Relaxed structures from a DFT study of these cases:
- a regular As-As bond with added S near the interface of Al2O3 on As-terminated In0.5Ga0.5As(001)
- a regular As-As bond near the interface of Al2O3 on As-terminated In0.5Ga0.5As(001)

They can include metastable forms and reference structures, such as a clean host or a free molecule. Learned potentials proposed many of the starting structures, and made any amorphous part.

A periodic cell (Al58As56Ga24H4In24O81S, charge +1, net moment 1 μB), relaxed in HSE06:
248
Lattice="11.849 0 0 0 11.7451 0 -0.5169 -0.4714 31.2563" pbc="T T T"
As 0.907 0.722 0.202
As 4.154 4.715 0.215
As 7.973 2.077 0.268
As 8.101 7.739 0.26
As 10.617 4.796 0.39
H 5.256 5.735 0.458
As 0.624 6.467 0.503
As 3.431 9.319 0.635
As 9.575 9.68 0.659
In 11.776 2.726 1.556
In 5.759 8.713 1.55
Ga 2.615 11.445 1.593
In 5.691 2.909 1.68
Ga 8.502 -0.017 1.755
Ga 8.973 5.908 1.843
Ga 2.594 5.698 1.89
In 11.656 8.575 1.884
As 4.068 1.28 3
As 10.061 1.365 3.112
As 7.347 4.388 3.101
As 4.152 7.176 3.172
As 7.21 10.155 3.204
As 1.378 4.094 3.281
As 1.349 10.109 3.288
As 10.094 7.254 3.506
Ga 8.648 2.805 4.564
In 5.601 11.634 4.628
Ga 2.8 2.695 4.661
In 5.669 5.687 4.671
Ga 2.757 8.614 4.658
In 11.541 11.581 4.66
In 11.672 5.608 4.757
Ga 8.597 8.717 4.752
As 1.364 1.264 6.115
As 7.263 1.336 6.059
As 4.121 4.178 6.146
As 9.976 4.203 6.149
As 1.396 7.156 6.145
As 4.063 10.133 6.132
As 7.227 7.194 6.153
As 9.979 10.15 6.188
In 5.705 2.74 7.62
In 11.613 2.738 7.575
Ga 2.736 5.671 7.573
Ga 8.616 5.716 7.588
In 11.596 8.614 7.579
In 5.643 8.669 7.611
Ga 2.691 11.56 7.618
Ga 8.594 11.625 7.577
As 9.989 1.297 9.042
As 1.341 4.238 9.038
As 4.064 7.149 9.048
As 4.08 1.288 9.086
As 7.259 4.252 9.083
As 9.985 7.171 9.073
As 1.312 10.086 9.076
As 7.235 10.155 9.06
Ga 2.711 2.794 10.505
Ga 8.646 2.768 10.497
In 5.636 5.707 10.54
In 11.563 5.656 10.515
Ga 2.67 8.578 10.499
Ga 8.593 8.672 10.501
In 11.547 11.557 10.517
In 5.661 11.581 10.584
As 1.289 1.347 11.919
As 4.043 10.033 11.95
As 7.284 1.355 12.012
As 4.056 4.245 12.044
As 10.005 4.165 12.015
As 1.294 7.114 11.996
As 7.236 7.189 11.982
As 9.928 10.136 12.011
Ga 2.649 -0.174 13.267
Ga 8.59 5.657 13.367
In 11.489 8.572 13.387
Ga 8.621 -0.088 13.512
In 11.594 2.713 13.531
In 5.731 2.838 13.502
Ga 2.632 5.668 13.509
In 5.633 8.622 13.48
As 4.106 1.193 14.696
As 1.174 10.202 14.696
As 9.907 7.072 14.862
As 7.186 10.203 14.903
As 7.272 4.372 15.03
As 3.986 7.172 14.961
As 10.038 1.31 15.125
As 1.32 4.138 15.069
Ga 2.749 9.008 16.091
Ga 8.471 8.565 16.193
Ga 2.824 2.502 16.279
In 5.503 -0.188 16.424
In 11.474 5.664 16.412
Ga 8.652 2.902 16.489
In 5.511 5.702 16.526
In 11.537 11.352 16.551
As 1.174 7.554 17.446
S 6.667 7.771 17.513
H 8.362 0.304 17.731
As 1.953 0.508 17.74
As 4.545 3.522 17.688
As 7.264 1.354 17.797
As 9.845 9.692 17.858
As 3.623 10.424 17.892
As 9.985 4.485 18.254
H 2.058 6.827 18.435
As 11.212 8.085 18.905
Al 3.061 3.979 19.438
O 9.784 -0.065 19.728
O 1.465 4.694 19.783
O 6.856 5.913 19.772
Al 6.927 7.879 19.821
O 0.106 2.044 19.94
Al -0.112 3.823 19.89
Al 8.61 5.738 19.958
O 6.948 9.667 20.018
Al 1.628 1.069 20.095
Al 7.542 1.763 20.238
Al 8.508 10.647 20.241
O 4.684 0.348 20.374
O 2.849 2.436 20.435
O 8.69 7.509 20.416
Al 10.493 1.203 20.542
O 9.185 2.441 20.534
O 3.866 5.189 20.549
O 6.136 2.782 20.741
Al 4.542 1.956 20.809
Al 5.829 10.882 20.757
O 7.337 0.145 20.931
Al 5.501 5.804 20.872
O 5.472 7.579 21.014
Al 2.194 5.877 21.064
O 1.206 -0.081 21.304
O 2.703 7.555 21.427
O 11.201 3.924 21.615
O 8.759 5.01 21.592
O 0.468 6.429 21.626
Al 9.907 8.271 21.61
O 9.22 9.92 21.736
O -0.244 8.932 21.933
Al 9.378 3.397 22.046
Al 4.205 8.371 22.022
O 4.859 10.067 22.063
O 10.572 0.871 22.296
O 6.268 5.183 22.391
Al 1.155 7.898 22.411
Al 0.716 10.443 22.399
O 4.395 2.728 22.493
Al 6.208 3.378 22.469
O 2.05 4.813 22.533
O 7.839 2.615 22.658
Al 0.243 5.043 22.663
Al 7.959 5.96 22.911
Al 2.785 3.319 22.966
O 9.35 7.196 22.951
O 2.02 9.447 23.039
Al 9.767 10.892 23.128
Al 11.458 1.932 23.394
O 1.303 2.493 23.401
Al 4.854 11.024 23.616
O 5.945 0.815 23.709
O 10.149 3.096 23.704
O 4.182 7.766 23.723
O 11.437 10.813 23.794
O 8.537 0.066 23.984
Al 7.538 1.516 24.006
O 1.317 7.347 24.105
O 3.608 0.56 24.161
O 7.15 7.138 24.194
O 6.136 3.209 24.309
O 8.346 4.922 24.392
O -0.338 5.229 24.352
O 9.106 9.484 24.44
O 6.202 10.095 24.406
Al 4.71 1.971 24.486
Al 8.883 7.765 24.579
Al 2.656 8.614 24.574
O 3.313 3.355 24.707
Al 5.472 7.243 24.795
Al 9.998 4.382 24.936
O 3.836 10.009 24.87
Al 7.803 10.498 24.961
O -0.014 1.443 25.063
Al 6.726 4.658 25.125
Al 1.544 2.4 25.302
O 5.184 5.543 25.297
Al 0.873 6.162 25.345
Al -0.111 -0.264 25.397
Al 3.077 -0.272 25.7
O 7.954 1.702 25.799
Al 3.68 4.682 25.88
O 9.648 7.03 25.923
O 1.395 10.772 25.913
O 2.52 5.933 25.972
Al 5.405 9.897 26.018
O 2.52 1.322 26.325
O 5.014 1.988 26.291
O 1.031 3.701 26.306
O 5.402 8.14 26.331
O 2.293 8.474 26.326
O 10.351 0.062 26.494
O 9.897 3.509 26.467
Al 9.588 1.71 26.603
O 7.211 10.29 26.6
Al 6.626 2.35 26.789
O 6.861 4.115 26.767
O 0.347 6.761 26.93
O 4.476 11.136 26.903
Al 10.621 7.596 27.251
O 11.194 9.29 27.27
Al 1.186 9.587 27.336
O 3.587 3.887 27.492
Al 2.198 7.024 27.498
Al 3.562 2.067 27.574
Al 1.158 3.684 28.035
Al 10.69 10.864 28.006
Al 5.258 7.651 28.062
Al 9.741 3.735 28.332
O 3.888 6.555 28.261
Al 7.769 10.042 28.268
O 9.438 1.957 28.373
Al 6.803 4.873 28.364
O 6.637 6.608 28.425
O 8.471 8.481 28.367
O 0.539 11.161 28.36
O 6.967 2.049 28.451
O 1.922 2.161 28.657
O -0.447 4.132 28.712
O 1.733 5.328 28.728
O 1.826 8.486 28.659
Al 4.813 11.241 28.668
O 8.51 4.945 28.763
O 10.382 6.783 28.83
O 4.754 9.183 28.807
O 9.119 11.136 28.751
O 4.523 1.361 28.921
Al 3.671 4.926 29.011
O 6.613 11.187 29.014
Al 8.482 6.881 29.103
Al 8.059 0.823 29.226
O 3.042 11.072 29.22
O 5.488 4.127 29.254
Al -0.041 5.772 29.341
Al 1.608 0.48 29.369
Al 3.105 9.305 29.599
Al 5.734 2.381 29.721
H 9.476 9.432 30.489

A periodic cell (Al58As56Ga24H4In24O81S), relaxed in HSE06:
248
Lattice="11.849 0 0 0 11.7451 0 -0.5169 -0.4714 31.2563" pbc="T T T"
As 0.917 0.736 0.248
As 7.98 2.142 0.204
As 4.184 4.743 0.203
As 8.126 7.767 0.284
As 10.654 4.837 0.383
H 5.279 5.778 0.408
As 0.661 6.503 0.463
As 9.614 9.711 0.644
As 3.472 9.359 0.673
In 11.813 2.776 1.555
In 5.747 2.947 1.639
In 5.809 8.746 1.555
Ga 2.664 11.491 1.61
Ga 8.544 0.034 1.712
Ga 2.629 5.74 1.866
Ga 9.022 5.934 1.852
In 11.714 8.607 1.855
As 4.141 1.32 2.988
As 10.101 1.399 3.092
As 7.397 4.411 3.089
As 4.206 7.198 3.159
As 7.28 10.194 3.189
As 1.438 4.131 3.271
As 1.399 10.133 3.283
As 10.165 7.289 3.49
Ga 2.871 2.728 4.642
Ga 8.703 2.833 4.553
Ga 2.82 8.641 4.643
In 11.597 11.616 4.636
In 5.676 11.671 4.613
In 11.74 5.648 4.749
In 5.732 5.716 4.657
Ga 8.675 8.75 4.738
As 1.444 1.283 6.085
As 7.341 1.358 6.055
As 4.202 4.196 6.133
As 10.053 4.223 6.127
As 1.475 7.182 6.14
As 7.315 7.209 6.127
As 4.144 10.155 6.104
As 10.069 10.171 6.176
In 11.702 2.761 7.547
Ga 8.691 -0.101 7.561
In 5.793 2.767 7.617
Ga 2.824 5.693 7.557
Ga 8.705 5.734 7.575
In 11.69 8.646 7.586
In 5.733 8.687 7.573
Ga 2.78 11.581 7.594
As 10.1 1.309 9.018
As 1.435 4.251 9.008
As 4.179 7.159 9.016
As 7.341 10.153 9.015
As 4.176 1.295 9.066
As 7.363 4.266 9.077
As 10.081 7.181 9.058
As 1.433 10.105 9.074
Ga 2.81 2.812 10.475
Ga 8.766 2.775 10.483
In 5.743 5.73 10.533
In 11.672 5.668 10.501
Ga 2.815 8.589 10.487
Ga 8.682 8.676 10.484
In 5.788 11.582 10.537
In 11.667 11.585 10.51
As 1.412 1.379 11.914
As 4.233 10.02 11.937
As 7.411 1.33 11.969
As 4.167 4.241 12.012
As 10.119 4.176 11.996
As 1.453 7.104 11.95
As 7.335 7.201 11.986
As 10.042 10.134 11.959
Ga 2.833 -0.162 13.187
In 11.622 8.556 13.296
In 5.858 2.822 13.436
Ga 8.689 5.654 13.369
Ga 8.755 -0.103 13.487
In -0.128 2.759 13.543
Ga 2.769 5.66 13.506
In 5.782 8.623 13.562
As 1.315 10.238 14.528
As 4.226 1.212 14.684
As 10.104 7.042 14.773
As 7.359 4.316 14.978
As 4.106 7.135 14.995
As 7.465 10.13 14.956
As 10.143 1.323 15.082
As 1.447 4.181 15.102
Ga 2.578 8.798 15.984
In 5.858 -0.05 16.293
Ga 2.966 2.537 16.302
Ga 8.931 8.582 16.293
In -0.155 11.354 16.388
Ga 8.799 2.936 16.485
In 11.54 5.643 16.472
In 5.707 5.697 16.575
As 0.729 7.901 17.39
As 3.735 10.497 17.396
As 2.031 0.551 17.716
As 7.43 7.278 17.69
H 8.504 0.35 17.801
As 7.406 1.396 17.832
As 4.59 3.56 17.772
As 10.715 9.435 17.863
As 10.02 4.405 18.209
H 1.275 7.758 18.791
S 4.074 9.299 19.238
Al 3.03 4.004 19.474
Al 8.546 6.017 19.726
Al 6.225 8.023 19.695
Al -0.146 3.658 19.84
O 1.394 4.655 19.774
O 9.584 11.402 19.779
O 0.053 1.848 19.913
Al 1.662 0.999 20.127
O 6.778 6.256 20.173
O 6.879 9.584 20.188
O 4.509 0.399 20.289
Al 7.458 1.692 20.318
O 9.423 7.399 20.265
Al 10.421 0.952 20.501
O 9.163 2.236 20.526
O 2.767 2.469 20.515
O 3.785 5.181 20.64
Al 8.291 10.58 20.561
Al 5.502 10.772 20.648
Al 4.493 1.986 20.796
O 6.091 2.779 20.755
O 7.092 0.101 20.994
Al 2.05 5.826 21.091
Al 5.345 5.915 21.118
O 5.119 7.653 21.206
O 1.252 -0.165 21.321
O 8.694 4.913 21.396
O 2.489 7.484 21.48
O 11.165 3.791 21.559
O 0.302 6.35 21.71
Al 9.929 8.189 21.664
Al 9.338 3.34 21.932
O -0.272 8.914 21.94
O 9.134 9.799 21.907
Al 3.84 8.516 22.132
O 4.67 10.154 22.145
O 10.585 0.659 22.273
Al 0.699 10.389 22.415
O 4.367 2.693 22.516
Al 6.171 3.336 22.502
O 1.949 4.752 22.546
O 6.213 5.15 22.505
Al 1.018 7.805 22.478
O 7.794 2.538 22.619
Al 0.145 4.91 22.662
Al 7.979 5.804 22.738
Al 2.717 3.248 22.9
O 9.119 7.173 22.968
O 2.042 9.377 23.017
Al 11.418 1.816 23.326
O 1.246 2.411 23.342
Al 9.748 10.731 23.261
O 10.114 2.987 23.622
Al 4.808 11.053 23.666
O 5.918 0.817 23.799
O 4.001 7.763 23.809
O 11.435 10.68 23.875
O 8.512 -0.021 24.033
Al 7.542 1.459 23.999
O 3.568 0.579 24.207
O 1.131 7.406 24.208
O 6.106 3.255 24.34
O 8.36 4.846 24.253
O 11.437 5.158 24.351
O 6.121 10.054 24.436
Al 4.671 2.006 24.5
O 6.991 6.876 24.496
O 9.002 9.362 24.553
O 3.199 3.319 24.679
Al 8.711 7.625 24.652
Al 2.55 8.612 24.657
Al 9.938 4.27 24.86
Al 5.268 7.208 24.881
O 3.75 10.017 24.926
O -0.045 1.388 25.019
Al 6.662 4.876 24.997
Al 7.721 10.432 25.001
Al 1.499 2.373 25.264
O 4.98 5.506 25.308
Al -0.133 -0.294 25.434
Al 0.732 6.143 25.391
Al 3.03 -0.258 25.739
O 7.933 1.715 25.77
Al 3.523 4.644 25.865
O 2.388 5.922 25.995
O 9.583 6.969 25.972
O 1.363 10.756 25.976
Al 5.315 9.893 26.052
O 4.95 2.062 26.305
O 0.972 3.664 26.286
O 2.452 1.322 26.352
O 9.864 3.476 26.429
O 5.272 8.145 26.385
O 2.218 8.458 26.401
O 10.322 0.058 26.509
Al 9.543 1.693 26.596
O 7.117 10.269 26.638
Al 6.593 2.49 26.661
O 6.861 4.252 26.658
O 4.431 11.169 26.932
O 0.251 6.735 27.011
Al 10.523 7.606 27.286
O 11.138 9.287 27.302
Al 1.128 9.579 27.402
O 3.458 3.882 27.502
Al 2.126 7.002 27.54
Al 3.514 2.067 27.579
Al 1.129 3.679 28.016
Al 10.631 10.862 28.025
Al 5.192 7.666 28.107
O 6.923 2.1 28.335
Al 9.697 3.75 28.282
Al 6.771 4.921 28.284
O 3.83 6.563 28.288
Al 7.707 10.053 28.293
O 9.397 1.969 28.362
O 8.445 8.501 28.383
O 0.472 11.154 28.41
O 6.594 6.649 28.46
O 1.861 2.156 28.679
O 11.356 4.147 28.671
O 8.464 4.951 28.744
O 1.689 5.331 28.731
O 1.769 8.483 28.726
O 9.055 11.159 28.742
Al 4.767 11.269 28.691
O 4.712 9.205 28.846
O 4.48 1.383 28.937
O 10.311 6.801 28.877
Al 3.633 4.924 29
O 6.564 11.224 29.031
Al 8.434 6.896 29.127
Al 8 0.871 29.157
O 5.45 4.154 29.164
O 2.991 11.084 29.234
Al -0.087 5.79 29.288
Al 1.557 0.489 29.387
Al 5.727 2.421 29.636
Al 3.063 9.321 29.629
H 9.508 9.432 30.467

A periodic cell (Al58As56Ga24H4In24O81S, charge -1, net moment 1 μB), relaxed in HSE06:
248
Lattice="11.849 0 0 0 11.7451 0 -0.5169 -0.4714 31.2563" pbc="T T T"
As 0.922 0.756 0.248
As 7.982 2.145 0.184
As 4.19 4.742 0.186
As 10.661 4.839 0.321
As 0.666 6.513 0.318
As 8.125 7.799 0.272
H 5.28 5.783 0.391
As 9.631 9.727 0.635
As 3.47 9.379 0.694
In 11.809 2.803 1.541
In 5.747 2.962 1.626
In 5.804 8.756 1.571
Ga 2.658 11.512 1.623
Ga 8.549 0.046 1.701
Ga 2.597 5.768 1.795
Ga 9.046 5.935 1.814
In 11.755 8.578 1.791
As 4.142 1.341 2.983
As 10.101 1.417 3.078
As 7.405 4.428 3.066
As 4.19 7.193 3.136
As 1.437 4.166 3.243
As 7.285 10.214 3.181
As 1.383 10.132 3.266
As 10.178 7.307 3.449
Ga 8.704 2.852 4.542
In 5.676 -0.056 4.61
Ga 2.866 2.761 4.624
In 5.732 5.726 4.638
Ga 2.819 8.653 4.625
In 11.592 11.628 4.624
In 11.739 5.67 4.733
Ga 8.686 8.761 4.716
As 7.341 1.38 6.045
As 1.438 1.309 6.062
As 4.199 4.218 6.122
As 10.053 4.244 6.112
As 1.473 7.202 6.128
As 7.315 7.229 6.102
As 4.141 10.169 6.089
As 10.065 10.187 6.165
In 11.7 2.783 7.542
Ga 8.688 -0.083 7.556
In 5.787 2.786 7.612
Ga 2.822 5.719 7.554
Ga 8.702 5.755 7.562
In 5.737 8.706 7.563
In 11.692 8.668 7.582
Ga 2.776 11.607 7.576
As 10.095 1.331 9.01
As 1.43 4.278 9.002
As 4.178 7.187 9.008
As 10.077 7.204 9.044
As 7.336 10.176 9.011
As 4.167 1.316 9.053
As 7.357 4.292 9.061
As 1.43 10.14 9.059
In 5.774 -0.142 10.537
In 11.664 -0.133 10.513
Ga 2.804 2.836 10.475
Ga 8.756 2.801 10.477
In 5.738 5.75 10.532
In 11.67 5.702 10.504
Ga 2.819 8.634 10.481
Ga 8.684 8.699 10.484
As 1.409 1.405 11.915
As 1.45 7.16 11.933
As 7.389 1.362 11.957
As 10.111 4.202 11.983
As 4.164 4.26 12.004
As 7.329 7.225 11.975
As 4.222 10.056 11.95
As 10.043 10.157 11.957
Ga 2.828 -0.117 13.226
In -0.203 8.613 13.326
Ga 8.681 5.679 13.366
Ga 8.733 -0.076 13.471
In -0.136 2.791 13.544
In 5.832 2.826 13.463
Ga 2.768 5.713 13.479
In 5.781 8.646 13.569
As 1.325 10.286 14.582
As 4.195 1.254 14.738
As 10.103 7.073 14.754
As 7.456 10.163 14.947
As 10.116 1.345 15.047
As 7.344 4.344 14.973
As 4.105 7.154 14.988
As 1.429 4.269 15.056
Ga 2.649 8.864 16.026
In 5.752 -0.148 16.336
Ga 2.897 2.657 16.309
Ga 8.938 8.617 16.273
In -0.161 11.455 16.426
Ga 8.776 2.939 16.467
In 11.525 5.688 16.476
In 5.716 5.743 16.595
As 0.742 7.936 17.368
As 3.695 10.473 17.556
As 1.906 0.817 17.687
As 7.476 7.298 17.688
H 8.484 0.331 17.751
As 7.377 1.369 17.778
As 4.583 3.595 17.774
As 10.721 9.468 17.836
As 10.022 4.398 18.201
H 1.242 7.769 18.785
S 4.187 9.072 19.277
Al 3.028 3.984 19.501
Al 8.541 5.994 19.697
Al 6.244 7.972 19.713
O 1.396 4.643 19.813
O 9.57 11.393 19.785
Al -0.161 3.67 19.861
O 0.006 1.869 20.012
Al 1.612 1.026 20.122
O 6.753 6.179 20.121
Al 7.449 1.648 20.245
O 6.902 9.531 20.229
O 4.493 0.337 20.289
O 9.401 7.369 20.286
Al 10.392 0.942 20.518
O 9.135 2.219 20.534
O 2.767 2.468 20.633
Al 8.287 10.555 20.565
Al 5.493 10.701 20.64
O 3.786 5.149 20.686
Al 4.505 1.921 20.814
O 6.099 2.727 20.761
O 7.078 0.075 20.967
Al 2.055 5.806 21.134
Al 5.364 5.858 21.137
O 1.226 -0.184 21.293
O 8.686 4.883 21.382
O 5.215 7.578 21.352
O 2.503 7.46 21.534
O 11.143 3.817 21.581
Al 9.922 8.173 21.671
O 0.311 6.342 21.755
Al 9.331 3.32 21.937
O -0.276 8.897 21.94
O 9.139 9.789 21.916
Al 3.888 8.46 22.144
O 4.664 10.12 22.158
O 10.549 0.633 22.295
Al 0.694 10.376 22.403
O 4.402 2.636 22.54
Al 6.192 3.287 22.509
O 6.241 5.1 22.525
Al 1.016 7.801 22.515
O 1.943 4.716 22.574
O 7.813 2.522 22.661
Al 0.145 4.9 22.702
Al 7.998 5.767 22.724
Al 2.711 3.179 22.806
O 9.107 7.15 22.972
O 2.011 9.374 23.05
Al 9.762 10.75 23.242
Al 11.417 1.792 23.327
O 1.248 2.357 23.311
O 10.128 2.972 23.636
Al 4.806 11.027 23.667
O 5.925 0.782 23.815
O 3.971 7.751 23.849
O 11.436 10.671 23.877
O 8.51 -0.051 24.045
Al 7.546 1.43 24.015
O 3.566 0.551 24.204
O 8.367 4.839 24.257
O 1.077 7.423 24.262
O 6.112 3.227 24.359
O 11.432 5.153 24.397
O 6.113 10.013 24.434
Al 4.666 1.988 24.484
O 6.978 6.85 24.548
O 3.184 3.283 24.646
O 9.001 9.324 24.564
Al 8.71 7.59 24.658
Al 2.527 8.613 24.671
Al 9.934 4.251 24.872
Al 5.249 7.19 24.896
O 3.748 9.999 24.945
O -0.026 1.371 25.017
Al 6.643 4.875 24.973
Al 7.718 10.389 24.981
Al 1.527 2.351 25.236
O 4.941 5.485 25.289
Al -0.121 -0.307 25.432
Al 0.668 6.177 25.464
Al 3.035 -0.275 25.744
O 7.949 1.702 25.775
Al 3.471 4.624 25.828
O 2.341 5.913 26.018
O 9.635 6.962 25.961
O 1.367 10.733 25.988
Al 5.314 9.874 26.051
O 4.958 2.023 26.292
O 1.002 3.624 26.285
O 2.46 1.299 26.354
O 9.86 3.469 26.445
O 5.263 8.132 26.402
O 2.2 8.434 26.419
O 10.349 0.066 26.523
Al 9.553 1.692 26.604
Al 6.595 2.492 26.63
O 6.851 4.259 26.641
O 7.122 10.245 26.626
O 4.438 11.145 26.944
O 0.214 6.707 27.174
O 11.147 9.304 27.332
Al 10.364 7.699 27.36
Al 1.135 9.566 27.423
O 3.491 3.861 27.47
Al 3.543 2.049 27.558
Al 2.172 6.994 27.561
Al 1.151 3.646 28.012
Al 10.669 10.893 28.04
Al 5.202 7.664 28.12
O 6.94 2.087 28.307
Al 9.708 3.742 28.307
Al 6.774 4.922 28.263
O 3.858 6.549 28.293
O 8.545 8.465 28.263
Al 7.754 10.03 28.256
O 9.419 1.954 28.378
O 0.511 11.151 28.429
O 6.616 6.66 28.463
O -0.473 4.165 28.625
O 1.895 2.143 28.687
O 8.456 4.934 28.744
O 1.749 5.291 28.705
O 1.802 8.478 28.747
O 9.078 11.141 28.741
Al 4.794 11.257 28.694
O 4.507 1.371 28.927
O 10.257 6.797 28.905
O 4.732 9.195 28.871
Al 3.647 4.895 28.974
Al -0.048 5.87 29.04
O 6.6 11.19 29.015
Al 8.009 0.856 29.145
Al 8.425 6.879 29.141
O 5.465 4.149 29.151
O 3.025 11.083 29.26
Al 1.594 0.488 29.404
Al 5.753 2.417 29.614
Al 3.085 9.323 29.654
H 9.5 9.464 30.453

A periodic cell (Al58As56Ga24H4In24O81S, charge -2), relaxed in HSE06:
248
Lattice="11.849 0 0 0 11.7451 0 -0.5169 -0.4714 31.2563" pbc="T T T"
As 7.974 2.164 0.164
As 4.196 4.761 0.189
As 0.931 0.776 0.255
As 8.136 7.784 0.284
As 10.67 4.875 0.351
H 5.286 5.807 0.368
As 0.676 6.54 0.371
As 9.626 9.733 0.633
As 3.488 9.406 0.691
In -0.025 2.826 1.546
In 5.765 2.993 1.624
In 5.826 8.768 1.561
Ga 2.681 11.542 1.618
Ga 8.555 0.068 1.689
Ga 2.628 5.788 1.819
Ga 9.051 5.965 1.846
In 11.751 8.628 1.813
As 4.161 1.371 2.988
As 10.108 1.441 3.074
As 7.416 4.451 3.082
As 4.211 7.226 3.145
As 7.293 10.239 3.179
As 1.452 4.189 3.253
As 1.404 10.17 3.272
As 10.195 7.336 3.472
In 5.693 -0.029 4.616
Ga 2.884 2.79 4.635
Ga 8.719 2.875 4.552
Ga 2.835 8.686 4.636
In 11.608 11.666 4.631
In 5.748 5.759 4.654
Ga 8.7 8.799 4.727
In 11.76 5.698 4.751
As 1.449 1.35 6.073
As 7.354 1.409 6.053
As 4.213 4.25 6.133
As 10.068 4.272 6.121
As 1.492 7.236 6.139
As 7.33 7.265 6.112
As 4.157 10.2 6.099
As 10.081 10.224 6.172
Ga 2.789 -0.101 7.583
Ga 8.704 -0.047 7.573
In 5.803 2.818 7.624
In 11.716 2.824 7.569
Ga 2.84 5.754 7.572
Ga 8.72 5.79 7.572
In 5.755 8.74 7.585
In 11.709 8.707 7.593
As 10.109 1.366 9.026
As 1.442 4.327 9.025
As 4.195 7.219 9.026
As 10.095 7.24 9.049
As 7.354 10.214 9.027
As 4.178 1.35 9.058
As 7.375 4.328 9.065
As 1.445 10.184 9.065
In -0.169 -0.096 10.538
Ga 8.77 2.842 10.495
Ga 2.816 2.87 10.49
In -0.161 5.763 10.539
Ga 2.837 8.682 10.492
Ga 8.711 8.736 10.502
In 5.782 -0.105 10.554
In 5.756 5.775 10.552
As 1.421 1.446 11.931
As 7.392 1.406 11.962
As 10.13 4.244 11.993
As 4.176 4.287 12.014
As 1.454 7.252 11.957
As 7.351 7.26 11.976
As 4.235 10.093 11.967
As 10.062 10.194 11.98
Ga 2.838 -0.078 13.249
Ga 8.703 5.723 13.383
In -0.17 8.709 13.413
Ga 8.739 -0.028 13.48
In 5.826 2.84 13.499
Ga 2.777 5.771 13.462
In -0.119 2.839 13.575
In 5.814 8.678 13.583
As 1.37 10.38 14.686
As 4.224 1.235 14.776
As 10.136 7.106 14.775
As 10.121 1.37 15.041
As 1.47 4.344 15.029
As 7.354 4.374 14.967
As 4.136 7.175 14.971
As 7.48 10.197 14.956
Ga 2.737 8.897 16.061
Ga 2.944 2.712 16.269
Ga 8.986 8.68 16.281
In 5.705 -0.245 16.411
In -0.086 -0.117 16.543
Ga 8.777 2.958 16.459
In 11.54 5.692 16.507
In 5.746 5.779 16.598
As 0.784 7.959 17.352
As 3.618 10.5 17.648
H 8.484 0.33 17.731
As 7.365 1.358 17.747
As 7.511 7.343 17.676
As 1.335 1.771 17.822
As 4.62 3.63 17.765
As 10.794 9.525 17.842
As 10.004 4.372 18.198
H 1.275 7.792 18.772
S 4.187 9.055 19.274
Al 2.986 3.93 19.458
Al -0.082 3.51 19.721
Al 8.533 5.974 19.659
Al 6.234 7.938 19.694
O 1.395 4.64 19.805
O 9.532 11.308 19.799
O 6.73 6.132 20.059
Al 1.61 0.983 20.151
Al 7.421 1.599 20.204
O 4.455 0.315 20.315
O -0.038 1.748 20.258
O 9.371 7.348 20.292
O 6.872 9.483 20.259
O 9.104 2.139 20.525
Al 10.332 0.844 20.57
Al 8.25 10.497 20.599
Al 5.459 10.666 20.636
O 2.761 2.457 20.746
O 3.781 5.093 20.674
Al 4.508 1.899 20.84
O 6.1 2.695 20.759
O 7.043 0.037 20.957
Al 2.056 5.773 21.112
Al 5.359 5.806 21.1
O 1.293 -0.277 21.298
O 8.664 4.854 21.34
O 5.215 7.527 21.329
O 11.119 3.82 21.461
O 2.513 7.423 21.537
O 0.306 6.336 21.722
Al 9.92 8.137 21.673
Al 9.348 3.3 21.86
O 9.115 9.737 21.948
O -0.285 8.863 21.965
Al 3.903 8.41 22.135
O 4.657 10.078 22.164
O 10.514 0.519 22.338
Al 0.698 10.331 22.421
Al 6.214 3.263 22.507
O 1.91 4.668 22.544
O 6.249 5.077 22.506
Al 1.021 7.758 22.517
O 4.431 2.609 22.563
Al 0.109 4.863 22.603
O 7.827 2.499 22.662
Al 2.692 3.121 22.695
Al 8.007 5.729 22.692
O 9.106 7.111 22.974
O 1.999 9.323 23.075
Al 11.419 1.732 23.285
O 1.253 2.288 23.285
Al 9.762 10.693 23.271
O 10.153 2.942 23.553
Al 4.802 10.992 23.666
O 5.923 0.748 23.821
O 3.991 7.721 23.848
O 11.446 10.62 23.911
Al 7.551 1.387 23.994
O 8.499 -0.101 24.061
O 3.564 0.521 24.19
O 8.377 4.808 24.229
O 11.43 5.106 24.323
O 1.121 7.329 24.251
O 6.127 3.203 24.369
O 6.103 9.972 24.442
Al 4.652 1.974 24.45
O 3.169 3.266 24.613
O 6.981 6.818 24.565
O 8.99 9.281 24.595
Al 8.7 7.548 24.659
Al 2.535 8.557 24.667
Al 9.947 4.201 24.803
Al 5.258 7.162 24.906
O 3.735 9.974 24.95
O -0.058 1.376 25.011
Al 6.667 4.859 24.962
Al 7.702 10.351 25.002
Al 1.52 2.365 25.185
O 4.967 5.452 25.288
Al -0.119 -0.306 25.435
Al 0.743 6.021 25.404
Al 3.02 -0.285 25.727
O 7.952 1.679 25.755
Al 3.506 4.581 25.803
O 2.414 5.896 26.009
O 9.594 6.909 25.976
O 1.359 10.743 26.02
Al 5.289 9.855 26.055
O 0.993 3.678 26.222
O 2.435 1.307 26.314
O 4.933 2.028 26.275
O 9.878 3.437 26.39
O 5.255 8.11 26.409
O 2.194 8.428 26.416
O 10.337 0.027 26.516
Al 9.555 1.66 26.572
Al 6.585 2.482 26.578
O 6.875 4.241 26.632
O 7.085 10.249 26.643
O 4.415 11.146 26.935
O 0.256 6.639 27.072
Al 10.533 7.567 27.261
O 11.139 9.243 27.309
Al 1.126 9.553 27.419
Al 3.517 2.032 27.531
O 3.451 3.842 27.468
Al 2.162 6.973 27.532
Al 1.146 3.65 27.965
Al 10.617 10.823 28.019
Al 5.203 7.644 28.126
Al 9.702 3.737 28.231
O 9.4 1.958 28.34
O 6.912 2.081 28.271
Al 6.779 4.889 28.257
O 3.843 6.541 28.305
Al 7.676 10.05 28.295
O 8.393 8.5 28.409
O 0.45 11.107 28.446
O 6.598 6.615 28.47
O 1.841 2.121 28.64
O 11.364 4.141 28.608
O 8.469 4.922 28.726
O 1.724 5.277 28.713
O 1.777 8.448 28.741
O 9.038 11.15 28.724
Al 4.754 11.259 28.685
O 4.463 1.367 28.919
O 10.283 6.796 28.855
O 4.714 9.185 28.861
Al 3.638 4.885 28.966
O 6.546 11.227 29.035
Al 7.998 0.878 29.115
O 5.447 4.128 29.133
Al -0.062 5.809 29.145
Al 8.422 6.883 29.114
O 2.978 11.064 29.227
Al 1.545 0.471 29.374
Al 5.732 2.396 29.581
Al 3.064 9.304 29.636
H 9.499 9.452 30.45
